Formula & Symmetry & Case & Theory & Result \\
\hline
MnTe & P6$_3$/mmc, hexagonal & +1.5% biaxial strain in the (11-20) plane & MACE-MPA-0 (machine-learned potential) & strain energy 1.664 meV per atom; mean in-plane stress (negative in compression) 0.745 GPa \\
Bi$_2$FeAlO$_6$ & P4/mmm, tetragonal & - & PBE & density of states within about 0.2 eV of the Fermi energy 0.324 states/eV per atom; spin polarization near the Fermi level -57.70 % \\